Calculated properties

With OFR2, we obtain for a Sb_Si center in MoNi2Si2 (P4/mbm) (1 of 12 replaced) a density of states within about 0.4 eV of the Fermi energy of 0.303 states/eV per atom. Calculations on FeNiGe (P-62m) with r²SCAN yield a density of states within about 0.4 eV of the Fermi energy of 0.654 states/eV per atom, a spin polarization ratio near the Fermi energy of -48.45 % and a largest single-site spin moment (m_max) of 2.729 Bohr magnetons. With r2SCAN+rVV10, we obtain for a Pb_Pd center (site 3 of 3) in HfPd3Te7Se (P3m1) (1 of 9 replaced) a density of states within about 0.4 eV of the Fermi energy of 0.377 states/eV per atom. Calculations on Sc3GeN (Cmcm) with HSE06 yield a density of states within about 0.4 eV of the Fermi energy of 0.450 states/eV per atom. Calculations on a Fe_Al center in NiAs-type aluminum monophosphide (1 of 18 replaced) with r²SCAN yield a density of states within about 0.4 eV of the Fermi energy of 0.192 states/eV per atom, a spin polarization ratio near the Fermi energy of -3.91 %, a total spin magnetic moment of the cell of 2.897 Bohr magnetons and a largest single-site spin moment (m_max) of 2.824 Bohr magnetons. Calculations on Au4Ag3Cd2 (C2/m) with optB88-vdW (remark: doubtful) yield a density of states within about 0.4 eV of the Fermi energy of 0.260 states/eV per atom. Calculations on a neutral V_Zn center (14-fold site) in ordered Ru2ZnSn0.5Ge0.5 (P4/mmm) (32-atom supercell) with HSE06 yield a density of states within about 0.4 eV of the Fermi energy of 0.836 states/eV per atom. Calculations on a Cu_Ge center in Hf2Ge (I4/mcm) (1 of 8 replaced) with r2SCAN+SOC yield a density of states within about 0.4 eV of the Fermi energy of 0.581 states/eV per atom. With r2SCAN+D3(BJ), we obtain for a neutral P_i center in antimony monophosphide (P-1) (36-atom supercell) a density of states within about 0.4 eV of the Fermi energy of 0.182 states/eV per atom. With GGA-PBEsol, we obtain for a neutral Ni_i center in NiBi2O6 (Pnnm) (36-atom supercell) (remark: doubtful) a density of states within about 0.4 eV of the Fermi energy of 0.346 states/eV per atom, a spin polarization ratio near the Fermi energy of -11.18 %, a total spin magnetic moment of the cell of 0.750 Bohr magnetons and a largest single-site spin moment (m_max) of 1.338 Bohr magnetons. With r2SCAN+rVV10, we obtain for a neutral V_Cr center (site 2 of 2) in MoCrC2 (P-3m1) (32-atom supercell) a density of states within about 0.4 eV of the Fermi energy of 0.508 states/eV per atom. With optB88-vdW, we obtain for LaIrZn (Pnma) a density of states within about 0.4 eV of the Fermi energy of 0.527 states/eV per atom.